First-principles data

| crystal | symmetry | system | functional | remark | result |
|---|---|---|---|---|---|
| Sc2CuGa3 | P3m1 | - | HSE | doubtful: it includes the strain energy of another functional's geometry | formation enthalpy -0.63 eV/atom |
| Fe2CoNi | R3m | (11-20) surface, 3.7 Å film | r²SCAN | - | average distance from each atom to its closest neighbor 2.357 angstrom; film thickness t from the outermost nuclear positions 2.437 angstrom; shortest nearest-neighbor distance 2.207 angstrom |
| Ag2AuPt (11-20) surface | R-3m | slab thickness = 4.2 Å | GGA-PBEsol | - | surface energy γ 1.53 J/m² |
| Cu6TaTi2 (11-20) surface | P6/mmm | slab thickness = 10.9 Å | HISS | - | density of electronic states g(E) within roughly 0.2 eV on either side of the Fermi level 0.477 states/eV per atom |
| Sr2MgPd4Si3 | P-4m2 | Ge substituting for Si (4-fold site), 1 in 12 | GGA-PBEsol | - | substitution energy -0.09 eV |
| MgPt2Zn2Ga2 | R-3m | - | HSE | doubtful: it includes the strain energy of another functional's geometry | formation enthalpy -0.65 eV/atom |
| Mg2Sc2Ag3Zn | P-4m2 | neutral Ag-on-Sc antisite, 32-atom cell, from the pure elements | PET-OMat-S (machine-learned potential) | - | defect formation enthalpy ΔHf 1.05 eV |
| HfMn3Ta2 (110) surface | P4/mmm | slab thickness = 4.3 Å | GGA-PBEsol | - | net magnetic moment μ 0.67 μ_B/atom |
| Ba3O5Si | I4/mcm | Mo replacing Si, sublattice concentration 1/4 | r2SCAN+D3(BJ)-ATM | - | substitution energy 5.58 eV |
| Hf5S7Se3 | Cm | two-dimensional (2D) nanosheet, 2-layer slab | HSE06+D3(BJ) | - | ionization potential (IP) 6.54 eV |
| GdH3 | P-3c1 | neutral Gd vacancy, calculated in a cell of 24 atoms | HISS | - | density of electronic states g(E) within roughly 0.4 eV on either side of the Fermi level 0.058 states/eV per atom; total spin magnetic moment of the cell 34.1 μ_B; maximum local spin moment 6.923 μ_B |
| Nb3TaTi2 (010) surface | P-1 | slab thickness = 5.3 Å | HSE | - | calculated energy band gap 0.00 eV |
| MgMnP (100) surface | P4/nmm | slab thickness = 9.3 Å | r²SCAN | - | surface energy γ 1.14 J/m² |
| CoLaNi | P-6m2 | Zn replacing Co, sublattice concentration 1/8 | r²SCAN | doubtful | substitution energy -1.77 eV |
| BaS3Sc2 | P-3m1 | In replacing Sc, sublattice concentration 1/8 | optB88-vdW | - | substitution energy 3.48 eV |
| CuHfPd | - | slab cut parallel to the (110) plane, ≈7-Å-thick layer | r²SCAN | - | calculated energy band gap 0.00 eV |